Computed values

TaVGeC [No. 187]; DFT-r2SCAN; magnetic moment per atom: 0.00 μB per atom
Tm3Pt5Al [P-62m]; DFT-PBE; heat of formation: -1.22 eV atom⁻¹
MgFeP8 [P-1]; r2SCAN+rVV10; V/N: 16.4 Å³ per atom
Hg2Cl [R-3m]; r2SCAN+D3; mass per unit volume: 9.24 g/cc
La-Ru-Rh-Ga compound La₃Ru₂Rh₄Ga₉ [No. 65]; DFT-r2SCAN; theoretical bandgap: 0.00 eV
P₂NCl₇ [No. 15]; r2SCAN+D4; heat of formation: -0.76 eV atom⁻¹
CdCl2-type NiI2 [R-3m]; r2SCAN+rVV10; V/N: 29.2 Å³ per atom
Ba₂P₇I [No. 11]; DFT-r2SCAN; heat of formation: -0.88 eV atom⁻¹